Formula	Space group	Method	Result
SrTiN2	P4/nmm	derived from the RPA on formation and cohesion (on PBEsol's orbitals)	ΔE_f per N atom (RPA) -2.84 eV
NaCaAu₂	Cmcm, No. 63	DFT (PBE)	E_form -0.55 eV atom⁻¹
GdFe2B2	I4/mmm	r2SCAN meta-GGA	largest atom-resolved magnetic moment 7.12 Bohr magnetons; magnetisation μ_0M 0.80 T; absolute value of the spin polarization at E_F 28 %; energetic preference for ferromagnetism over the lowest-lying alternative ordering -36 meV per magnetic atom
CrNiRh	Ama2, No. 40	r2SCAN meta-GGA	magnetic moment per atom 0.00 μB/atom